crystal  case  method  remark  result
Mg_In + H near the interface of amorphous HfO2 on amorphous In3GaZn2O8  in the amorphous In3GaZn2O8, 3.2 Å away from interface 1  HISS  one site in one model; the same calculation in HSE06 missed its lab check  thermodynamic transition level ε(+2/0) relative to the valence band maximum of amorphous In3GaZn2O8 1.28 eV
indium vacancy with 3 incorporated hydrogen atoms near the interface of amorphous Al2O3 on amorphous In3GaZn2O8  in the amorphous In3GaZn2O8, 2.3 Å away from interface 1  HISS  one site in one model; the same calculation in HSE06 missed its lab check  thermodynamic transition level ε(+3/+2) relative to the valence band maximum of amorphous In3GaZn2O8 1.33 eV; thermodynamic transition level ε(+2/0) relative to the valence band maximum of amorphous In3GaZn2O8 1.60 eV